First-principles data

| crystal | case | theory | remark | formation energy (charge -1) [eV] |
|---|---|---|---|---|
| interstitial Cl in amorphous In-Ga-Zn-O with an In:Ga:Zn atomic ratio of 2:2:1 | mean across sites, E_F at CBM, reservoir ½Cl2 | r2SCAN | a learned potential made the glass; not checked against measurements | -0.67 |